- pristine Ru(0001), reaction RuCpEt(CO)2 → Ru(C5H5)Et(CO)* + CO* (RuCpEt(CO)2 = dicarbonyl(cyclopentadienyl)(ethyl)ruthenium) at a full inhibitor layer of butanethiol (bound by BuSH → C4H9S* + ½ H2; 5.7 per nm²), less one molecule per cell,, 1.57 nm² supercell, gas pressure 10 Pa: transition-state theory on rev-vdW-DF2//r²SCAN+rVV10 (remark: not checked against measurements; from a constrained structure, not a true saddle; the inhibitors move aside, over an unknown barrier; the top may be a constrained point on the way into the layer; with estimated vibrations) log10 of the net rate per site in s⁻¹ at 150 °C, ignoring competing reactions -16.5, log10 of the net rate per site in s⁻¹ at 250 °C, ignoring competing reactions -13.8
- pristine W(110), reaction SiH3(NiPr2) → SiH3* + NiPr2* (SiH3(NiPr2) = (diisopropylamino)silane) at a full inhibitor layer of aniline (bound by aniline → C6H6N* + ½ H2; 2.7 per nm²), 1.48 nm² supercell, gas pressure 10 Pa: transition-state theory on r²SCAN+rVV10 (remark: not checked against measurements; from a constrained structure, not a true saddle; other bonds change too; the inhibitors move aside, over an unknown barrier; the product can fall back, so it assumes a further step that takes 1 s; with estimated vibrations) log10 of the net rate per site in s⁻¹ at 150 °C, ignoring competing reactions -29.0, log10 of the net rate per site in s⁻¹ at 250 °C, ignoring competing reactions -23.4, log10 of the net rate per site in s⁻¹ at 350 °C, ignoring competing reactions -20.0
- bare Cu(111), reaction [C6H6N]* + HfCp(OMe)3 → OMe* + [C6H6N]Hf(C5H5)(OMe)2 (HfCp(OMe)3 = (cyclopentadienyl)trimethoxohafnium) at a full inhibitor layer of aniline (bound by aniline → C6H6N* + ½ H2; 5.4 per nm²), 1.48 nm² cell, gas at 10 Pa: transition-state theory on optB88-vdW//r²SCAN+rVV10 (remark: not checked against measurements; a surface atom is drawn up, over an unknown barrier; no saddle was found; the products lie above the transition state; with estimated vibrations) log10 of the net rate per site in s⁻¹ at 150 °C, ignoring competing reactions -16.4, log10 of the net rate per site in s⁻¹ at 250 °C, ignoring competing reactions -12.6, log10 of the net rate per site in s⁻¹ at 350 °C, ignoring competing reactions -10.1
- bare TiN(100) slab, reaction [C6H5O3P]H* + MoCl5 → [C6H5O3P]MoCl4* + HCl at a full inhibitor layer of phenylphosphonic acid (bound by PhPO3H2 → PC6H6O3* + ½ H2; 4.5 per nm²), 1.78 nm² supercell, gas pressure 10 Pa: transition-state theory on r²SCAN+rVV10 (remark: not checked against measurements; each molecule is taken to wait as the bound ion; from a constrained structure, not a true saddle; the adsorbed precursor is ionized, so this holds only at about one per cell; the final products' energy is unknown; with estimated vibrations) log10 of the net rate per site in s⁻¹ at 250 °C, ignoring competing reactions -21.5, log10 of the net rate per site in s⁻¹ at 400 °C, ignoring competing reactions -14.4, log10 of the net rate per site in s⁻¹ at 550 °C, ignoring competing reactions -11.5
- dried amorphous SiO2, with strained, exposed Si and 1.4 free OH per nm², reaction O-H* + Hf(NMe2)4 → O-Hf(NMe2)3* + HNMe2 (Hf(NMe2)4 = tetrakis(dimethylamido)hafnium) at a full inhibitor layer of aniline (bound by aniline → C6H6N* + H*; 1.4 per nm²), 1.45 nm² cell, gas at 10 Pa: transition-state theory on HSE06-D3(BJ)//r²SCAN+rVV10 (remark: not checked against measurements; from a constrained structure, not a true saddle; one patch of a glass that a learned potential made; the slab has a lower form; with estimated vibrations) log10 of the net rate per site in s⁻¹ at 150 °C, ignoring competing reactions 4.1, log10 of the net rate per site in s⁻¹ at 250 °C, ignoring competing reactions 4.0, log10 of the net rate per site in s⁻¹ at 350 °C, ignoring competing reactions 3.3
- amorphous HfO$_2$ surface with an OH density of 6.7 nm⁻², reaction Hf(NEtMe)4 → HfC12H32N4(H)* (in which the surface's O-H bond parts, with what it took from the surface in brackets; Hf(NEtMe)4 = tetrakis(ethylmethylamido)hafnium) at a full inhibitor layer of butanethiol (bound by BuSH + OH* → C4H9S* + H2O; 3.3 per nm²), less one molecule per cell,, 1.19 nm² supercell, gas pressure 10 Pa: transition-state theory on ωB97M-V//r²SCAN+rVV10 (remark: not checked against measurements; from a constrained structure, not a true saddle; one patch of a glass that a learned potential made; the product can fall back, so it assumes a further step that takes 1 s; with estimated vibrations) log10 of the net rate per site in s⁻¹ at 150 °C, ignoring competing reactions 3.7, log10 of the net rate per site in s⁻¹ at 250 °C, ignoring competing reactions -0.4, log10 of the net rate per site in s⁻¹ at 350 °C, ignoring competing reactions -3.2